First-principles data

HSE06+D3(BJ) predicts that an atomically thin sheet of In7GaSe8 (Cm) (1 layer) has a calculated band gap E_g of 2.39 eV.
DFT-HSE06 predicts that the (001) face of Ca3Au9Sn2 (C2/m) (13.4 Å film) has a calculated band gap E_g of 0.00 eV.
DFT-HSE06 predicts that the (100) face of Ni3Cu7 (C2/m) (12.4 Å film) has a calculated band gap E_g of 0.00 eV.
DFT (LDA) gives the (010) face of YWO4 (Cmmm) (13.8 Å film) a calculated band gap E_g of 0.00 eV.
DFT-HSE06 gives the (100) surface of Ta8Pd (I4/mmm) (14.4 Å film) a calculated band gap E_g of 0.00 eV.
DFT-HSE06 gives CoPt5 (Cmmm) a calculated band gap E_g of 0.00 eV.
HSE12s gives Hf4MoPd3 (P4/mmm) a calculated band gap E_g of 0.00 eV.
DFT (LDA) predicts that AuSb2S2 (P21/m) has a calculated band gap E_g of 0.00 eV.